Calculated properties

When Al4PSb3 (R3m) is calculated with r2SCAN (remark: doubtful: two programs disagree under PBEsol), the lattice constant c is 41.69 Å.
When Mg7Se2Te5 (#160) (applied [11-20]–[0001] shear of +3.6%) is calculated with PET-OMAD-S (machine-learned potential), the energy relative to the unstrained cell is 1.271 meV/atom and the shear stress is 0.352 GPa.